Computed values

We ran r2SCAN+rVV10 on GaMe3 adsorbed on GaN(0001), with three Cl for every four top Ga atoms (coverage 0.95 per nm², intact) (remark: partly dissociated, with a bond stretched by over 18%; the slab has an unscreened polarization field; at best metastable, as a reacted form is lower in r2SCAN+rVV10; a bond of the surface opens) and found that its distortion energy of the surface on adsorption is 1.96 eV, its adsorbate strain energy (distortion/interaction analysis) is 2.44 eV, its adsorbate-surface interaction energy relative to the deformed fragments is -5.14 eV and its nonlocal vdW term of the adsorption energy is -0.40 eV.
When aniline adsorbed on AlN(10-10), with one NH2 on each top Al and one H on each top N (associative (non-dissociative) adsorption at 1.08 nm⁻²) is calculated with r2SCAN+rVV10, the distortion energy of the surface on adsorption is 0.07 eV, the adsorbate strain energy (distortion/interaction analysis) is 0.01 eV, the adsorbate-surface interaction energy relative to the deformed fragments is -0.72 eV and the nonlocal vdW term of the adsorption energy is -0.31 eV.
We ran r2SCAN+rVV10 on B2H6* on bixbyite Y2O3(111) fluorinated with 3.1 bridging F per nm² (associative (non-dissociative) adsorption at 0.52 nm⁻²) (remark: at best metastable, as a reacted form is lower in r2SCAN+rVV10) and found that its distortion energy of the surface on adsorption is 0.03 eV, its adsorbate strain energy (distortion/interaction analysis) is 0.02 eV, its adsorbate-surface interaction energy relative to the deformed fragments is -0.58 eV and its nonlocal vdW term of the adsorption energy is -0.20 eV.
When CoCp(CO)2 adsorbed on bare In0.5Ga0.5As(110) (coverage 0.69 per nm², intact) is calculated with r2SCAN+rVV10 (remark: the alloy is an ordered stand-in), the distortion energy of the surface on adsorption is 0.21 eV, the adsorbate strain energy (distortion/interaction analysis) is 0.13 eV, the adsorbate-surface interaction energy relative to the deformed fragments is -1.30 eV and the nonlocal vdW term of the adsorption energy is -0.47 eV.
We ran r2SCAN+rVV10 on octafluorocyclobutane adsorbed on hydroxylated rutile SnO2(110), with 4.7 terminal OH and 4.7 bridging OH per nm² (coverage 0.78 per nm², intact) and found that its distortion energy of the surface on adsorption is 0.01 eV, its adsorbate strain energy (distortion/interaction analysis) is 0.01 eV, its adsorbate-surface interaction energy relative to the deformed fragments is -0.51 eV and its nonlocal vdW term of the adsorption energy is -0.35 eV.
We ran r2SCAN+rVV10 on SiH2I2 adsorbed on Si(111), with one Cl on each top Si atom (coverage 0.87 per nm², intact) and found that its distortion energy of the surface on adsorption is 0.00 eV, its adsorbate strain energy (distortion/interaction analysis) is 0.00 eV, its adsorbate-surface interaction energy relative to the deformed fragments is -0.32 eV, its nonlocal vdW term of the adsorption energy is -0.25 eV, its ZPE change on adsorption is 0.01 eV and its ω_max of the adsorbate (harmonic) is 2261 cm⁻¹.
We ran r2SCAN+rVV10 on Si2Cl6 adsorbed on fluorinated anatase TiO2(101), with 5.2 terminal F and 5.2 bridging F per nm² (coverage 0.86 per nm², intact) and found that its distortion energy of the surface on adsorption is 0.01 eV, its adsorbate strain energy (distortion/interaction analysis) is 0.08 eV, its adsorbate-surface interaction energy relative to the deformed fragments is -0.58 eV and its nonlocal vdW term of the adsorption energy is -0.43 eV.
When CO adsorbed on β-Si3N4(0001) bearing 6.0 Si–H bonds and 6.0 NH groups per nm² (associative (non-dissociative) adsorption at 0.67 nm⁻²) is calculated with r2SCAN+rVV10, the distortion energy of the surface on adsorption is 0.00 eV, the adsorbate strain energy (distortion/interaction analysis) is 0.00 eV, the adsorbate-surface interaction energy relative to the deformed fragments is -0.14 eV, the nonlocal vdW term of the adsorption energy is -0.09 eV, the ZPE change on adsorption is 0.02 eV and the ω_max of the adsorbate (harmonic) is 2186 cm⁻¹.
When PH3 adsorbed on bare monoclinic ZrO2(001) (coverage 0.93 per nm², intact) is calculated with r2SCAN+rVV10 (remark: the surface is metastable, as it has a lower form), the distortion energy of the surface on adsorption is 0.10 eV, the adsorbate strain energy (distortion/interaction analysis) is 0.06 eV, the adsorbate-surface interaction energy relative to the deformed fragments is -1.04 eV, the nonlocal vdW term of the adsorption energy is -0.20 eV, the ZPE change on adsorption is 0.08 eV and the ω_max of the adsorbate (harmonic) is 2498 cm⁻¹.
We ran r2SCAN+rVV10 on SiF4 adsorbed on the hydroxylated monoclinic HfO2 (001) surface (7.6 bridging OH/nm²) (associative (non-dissociative) adsorption at 0.95 nm⁻²) and found that its distortion energy of the surface on adsorption is 0.81 eV, its adsorbate strain energy (distortion/interaction analysis) is 3.23 eV, its adsorbate-surface interaction energy relative to the deformed fragments is -5.57 eV, its nonlocal vdW term of the adsorption energy is -0.33 eV, its ZPE change on adsorption is 0.03 eV and its ω_max of the adsorbate (harmonic) is 948 cm⁻¹.
When C2H4 adsorption on OH- and H-covered Ge(100)-2×1, one OH and one H per dimer, all OH on the same side of the row (associative (non-dissociative) adsorption at 0.78 nm⁻²) is calculated with r2SCAN+rVV10 (remark: at best metastable, as a reacted form is lower in r2SCAN+rVV10), the distortion energy of the surface on adsorption is 0.02 eV, the adsorbate strain energy (distortion/interaction analysis) is 0.00 eV, the adsorbate-surface interaction energy relative to the deformed fragments is -0.35 eV, the nonlocal vdW term of the adsorption energy is -0.12 eV, the ZPE change on adsorption is 0.04 eV and the ω_max of the adsorbate (harmonic) is 3223 cm⁻¹.
We ran r2SCAN+rVV10 on SiMe4 adsorbed on Si0.5Ge0.5(100), with OH on each dimer's Si and H on its Ge, on alternate sides of the row (associative (non-dissociative) adsorption at 0.82 nm⁻²) (remark: one random arrangement of the alloy) and found that its distortion energy of the surface on adsorption is 0.02 eV, its adsorbate strain energy (distortion/interaction analysis) is 0.01 eV, its adsorbate-surface interaction energy relative to the deformed fragments is -0.47 eV and its nonlocal vdW term of the adsorption energy is -0.23 eV.